DFT results

We ran optB88-vdW//rev-vdW-DF2 on CH₃CHCHC* dissociation into CH₃CCHC* + H* on ScSi(010) (Sc/Si termination, c < a < b setting) (remark: not checked against measurements) and found that its ΔEr (each adsorbed species calculated separately) is -0.17 eV.

When Pt(MeCp)Me3 adsorbed on bare Cu(100) (coverage 0.99 per nm², intact) is calculated with r2SCAN+rVV10 (remark: partly dissociated, with a bond stretched by over 18%), the deformation energy of the substrate is 0.17 eV, the E(adsorbate in adsorbed geometry) − E(relaxed free adsorbate) is 3.30 eV, the interaction energy of adsorbate and substrate frozen in their adsorbed geometries is -5.09 eV and the change in nonlocal dispersion energy on adsorption is -1.06 eV.

When a pair of In₂S₃ monolayers isostructural with α-In₂Se₃ and stacked as AbBcA (lower, fourfold side down) and BaCcB (upper, fourfold side up) (under a normal load of 2 GPa, stacking sequence read from the bottom, uppercase = anion) is calculated with HSE06 on r2SCAN+rVV10 geometries (remark: not checked against measurements; a layer's own planes slip at some shifts, so it may keep its form only by symmetry), the VBM relative to the vacuum level above (at 0.39 of the way from Γ to K) is -5.770 eV, the VBM weight on layer 1 from the bottom is 50 %, the VBM weight on layer 2 from the bottom is 50 %, the CBM energy at the Γ point referenced to the top-surface vacuum level is -4.034 eV, the fraction of the CBM probability density in layer 1 from the bottom is 54 % and the fraction of the CBM probability density in layer 2 from the bottom is 46 %.

When a 5-atom Fe cluster on the bare, p(2×2)-reconstructed Si(100) surface with buckled dimers (minimum-energy configuration found, non-reacted with the surface) is calculated with DFT-PBEsol (remark: the same calculation in r2SCAN+rVV10 missed its lab check; an atom lies within the surface; rests on an intact structure that is metastable against reacting with the surface; the flat form isn't level), the E_form per atom (vs. bulk metal) is 0.67 eV and the binding energy per atom relative to free atoms (positive = bound) is 4.99 eV.

When the band of the O-H stretch of weakly hydrogen-bonded OH bonded to Si (the higher in wavenumber of 2 such; 3 modes per cell) at the reacting site before the step O-H* + HfCl4 → O-HfCl3* + HCl on α-cristobalite SiO₂(101) surface with 4.9 single silanol groups per nm² (1.6 nm² surface cell) is calculated with DFT-PBEsol (remark: not checked against measurements; rough, from few k-points), the IR intensity per cell summed over both in-plane directions is 1200 km/mol.

When the aqueous equilibrium [Zr(OH)2(H2O)6]²⁺ + C10H16N2O8 ⇌ [Zr(C10H14N2O8)(H2O)2]²⁺ + 6 H2O (ligand, in any protonation state: ethylenediaminetetraacetate) is calculated with PBE0-D3(BJ)/SMD//B3LYP-D4 with 12 explicit outer waters (remark: not checked against measurements, and ωB97M-V/SMD's mean absolute error on binding constants is 2.5 log units; a species often fell apart among outer waters), the log K at 25 °C is 20.5.

When hydrogen interstitial near the heterointerface of an amorphous ZrO₂ film on amorphous Al₂O₃ (4.7 Å inside a-Al₂O₃ from interface 2, coordinated by 1 O (q = +1) or 2 Al (q = -1), EF = EV of a-ZrO₂, H₂ molecule reference) is calculated with DFT-HSE06 (remark: one site in one model; its depth differs with its charge; not checked against measurements), the E^f (q = +1) is -3.07 eV.

We ran HSE06 on r2SCAN geometries on a Ga atom (bonded to 4 O; 4.00 Å from the defect) at interstitial H (charge -1; as H on metal; nearest metals Zn at 1.6 Å, Zn at 1.8 Å, Zn at 3.0 Å, Zn at 3.6 Å and Ga at 3.7 Å) in amorphous InGaZnO_x (In/Ga/Zn molar ratio 3/1/2) (remark: such values missed their lab check; a learned potential made the glass; usually not the lowest form at this charge; includes a lasting rearrangement of the glass) and found that its ⁷¹Ga quadrupole coupling C_Q (eQV_zz/h) is -15.4 MHz.

We ran HSE06 on r2SCAN geometries on Be substituting for Al at a c-type threading screw dislocation (TSD) in aluminum nitride (P6₃mc, No. 186) (b = [0001], u = [0001], lowest-energy core of those found, linear defect density 1/(10.0 Å)) (remark: not checked against measurements) and found that its lowest-formation-energy charge state in the dislocation core, EF at midgap is -1 e, its most stable charge state in the bulk with the Fermi level at mid-gap is -1 e, its core-site defect level (+1/-1) above bulk Ev is 2.74 eV and its 0/-1 charge-state transition energy in the bulk crystal, away from the dislocation, referenced to the bulk valence band edge is 1.00 eV.

We ran r2SCAN on r2SCAN+rVV10 geometries on a Cl atom (bonded to Ta, and to 2 Hf of the surface) of intact adsorbed TaCl5 on bare m-HfO₂(001) surface (at a coverage of 0.95/nm²) (remark: the surface is metastable, as it has a lower form; at best metastable, as a reacted form is lower) and found that its Cl Bader charge (ground state) is -0.62 e, its Bader charge of Cl with the core hole (hole charge included) is 0.02 e and its ΔN_Bader of the adsorbate (core-hole state minus ground state, overestimates charge transfer) is 0.19.

We ran PBEsol on HSE06 geometries on Nb_Si in 4H-silicon carbide (4H polytype, charge -1, spin 1, on the quasi-cubic site of Si, about C3v symmetry, nucleus: Si with 4 C at 1.88 to 1.90 Å, 4.52 Å from the atom with the most spin, mean of 3 alike) and found that its Voronoi atomic spin population ρ is 0.003 electrons.

We ran LAK ΔSCF on r2SCAN geometries on an O atom (neighbours Ga at 1.84 Å (which has 5 O), In at 2.11 Å (6 O), In at 2.30 Å (6 O), In at 2.39 Å (5 O); 2.74 Å from the defect) at interstitial H (charge -1; as H on metal; nearest metals In at 1.8 Å, Ga at 1.9 Å, Ga at 2.7 Å, Ga at 3.2 Å and In at 3.2 Å) in amorphous InGaZnO_x (In/Ga/Zn molar ratio 2/1/1) (remark: not checked against measurements; a learned potential made the glass; the structure isn't a minimum in HSE06; usually not the lowest form at this charge; includes a lasting rearrangement of the glass; without the cell's charged background, about 0.2 eV higher per unit of positive charge) and found that its O 1s core-level shift (CLS) from the mean O binding energy in the pristine film is -0.27 eV.

When the band of the rock of CH3 bonded to Si (mixed with the antisymmetric Si-C stretch of CH3 bonded to Si; the 3rd highest in wavenumber of 3 such; 2 modes per cell) at the reacting site after the step O-H* + SiMe3(NMe2) → O-SiMe3* + HNMe2 on hydroxylated bixbyite In2O3(111), with 3.4 bridging OH per nm² (1.8 nm² cell) is calculated with DFT-PBEsol (remark: not checked against measurements; the product may have lower forms; rough, from few k-points), the IR intensity per cell summed over both in-plane directions is 3.5 km/mol.

We ran r2SCAN ΔSCF on a Zn atom (with a share of the trapped electrons; neighbours O at 1.92, 1.94 and 2.01 Å; nearest metal Zn at 2.47 Å; 4.43 Å from the defect) at interstitial H (charge -1; as a hydroxyl; nearest metals Ga at 2.2 Å, Ga at 2.5 Å, Zn at 2.6 Å, Zn at 2.6 Å and Zn at 2.9 Å) in amorphous Ga-Zn oxide (Ga:Zn = 1:5) (remark: not checked against measurements; a learned potential made the glass; it may ionize in a larger cell; metals trap two of the electrons, and in HSE06 such forms are almost never as stable as charge +1; without the cell's charged background, about 0.2 eV higher per unit of positive charge) and found that its Zn 2p core-level shift (CLS) from the mean Zn binding energy in the pristine film is -0.20 eV.

When a freestanding (111) thin film (t = 2.92 nm) of tantalum nitride (Fm3̄m, No. 225) (thickness 23 atomic layers, two Ta-terminated surfaces, T = 300 K, I ∥ [101̄]) is calculated with RPBE on rescaled r2SCAN geometries (remark: not checked against measurements), the ballistic conductance per unit width is 34.9 G₀/nm, the area-normalized ballistic conductance is 0.918 ×10¹⁵ S/m², the area-normalized ballistic conductance relative to bulk is 0.568 and the bulk-normalized conductivity (CRTA, same τ as bulk) is 0.386.

We ran r2SCAN+rVV10 on polar o-Hf₀.₇₅Zr₀.₂₅O₂ with 6.25% of the cations replaced by Ge (relaxed lattice parameters and positions (zero stress), one Hf₂₃Zr₇Ge₂O₆₄ SQS, no configurational averaging) and found that its average transverse effective charge Z*T of Ge is 4.41 e, its average transverse effective charge Z*T of Hf is 5.21 e, its average transverse effective charge Z*T of Zr is 5.29 e and its average transverse effective charge Z*T of O is -2.59 e.

When an O atom (in CH3O3S; bonded to S; accepting an H bond from O; one of 2 alike) of the adsorbed product of the step OH* + MeSO3H → O3SMe* + H2O on hydroxylated β-Ga₂O₃(010) surface with 5.8 terminal and 5.8 bridging OH groups per nm² (at a coverage of 0.73/nm²) is calculated with PBEsol ΔSCF on r2SCAN+rVV10 geometries (remark: its lab check passed, but had no case like this; the product may have lower forms), the O 1s binding energy (referenced to the vacuum level of the adsorbate-free surface, calibrated to one measured line) is 536.93 eV and the O 1s CLS relative to the substrate component is 1.16 eV.

When He migration by the interstitial mechanism in MoN (Pnma) (in the fastest direction, along [010]) is calculated with RPBE + harmonic transition-state theory on rescaled r2SCAN geometries and vibrations (remark: not checked against measurements; most of the impurity would be trapped at vacancies, so a measured diffusivity would be lower), the log10 diffusivity (m²/s, T = 100 °C) is -18.7, the log10 diffusivity (m²/s, T = 400 °C) is -13.3, the log10 diffusivity (m²/s, T = 800 °C) is -10.7, the effective activation energy of diffusivity, −kB d(ln D)/d(1/T), at 400 °C is 0.91 eV and the log₁₀ of the diffusivity prefactor in m²/s at 400 °C is -6.4.

When Ca on Pb's site in tetragonal PbTiO3 (P4mm) is calculated with r2SCAN with HSE06 band edges, the only stable charge state is 0.00 e.

When the reaction WCl4* → WCl3* + Cl* (further dissociation; following WCl5 → WCl4* + Cl*; the grafted W is bonded to four Al of the surface) on bare Al(111) facet (1.10 nm² supercell) is calculated with RPBE//r2SCAN+rVV10 (remark: not checked against measurements), the ΔE_rxn is 0.36 eV and the reaction energy into the product at the optimal site identified is -0.15 eV.

We ran rev-vdW-DF2 on CH₂CCHNCH(ads) → CH₂CCHN(ads) + CH(ads) on Al/Cu-terminated θ CuAl₂(101) (remark: this method missed its lab check; the surface itself rearranges) and found that its activation energy from the adsorbed reactant is 1.23 eV.

We ran r2SCAN+rVV10 on a shorted capacitor of tetragonal (P4mm) BaTiO3 (001) between Fe(001) electrodes (16 cation planes thick, ending in TiO2 below and BaO above, bcc Fe strained to fit the film, abrupt single-domain model, polarized away from the top interface) (remark: not checked against measurements; carriers spilled into the film in r2SCAN+rVV10, so barriers and fields reflect a pinned band edge, not the interface) and found that its out-of-plane polarization of the mid-film structure, evaluated at zero field is 32.2 μC/cm2 and its electric flux density at the center of the film is 32.3 μC/cm2.

When a Zn atom (bonded to 4 O at 1.92 to 2.08 Å) in amorphous InGaZnO_x (In/Ga/Zn molar ratio 2/1/2) (defect-free, melt-quenched sample 6) is calculated with r2SCAN with semicore states (remark: such values missed their lab check; a learned potential made the glass), the C_Q(⁶⁷Zn) is -19.4 MHz.

We ran HSE06 ΔSCF on r2SCAN+rVV10 geometries on a surface Zr atom (bonded to 6 O, and to N of the adsorbate; 1.3 Å below the adsorbate-free surface's top heavy atom) beside the adsorbed product of the step O-H* + O-Hf(NEtMe)3* → (O)2Hf(NEtMe)2* + HNEtMe (earlier: Hf(NEtMe)4 binds at O-H and loses NEtMe as HNEtMe) on (1̄11)-oriented monoclinic ZrO₂ after surface hydroxylation (4.5 × 10¹⁴ OH/cm² in bridging sites) (at a coverage of 0.75/nm²) (remark: its lab check passed, but had no case like this; its calibration, in a metal, may not carry over; the product may have lower forms; less sure for a transition metal in a compound) and found that its Zr 3d5/2 binding energy (referenced to the vacuum level of the adsorbate-free surface, calibrated to one measured line) is 186.02 eV.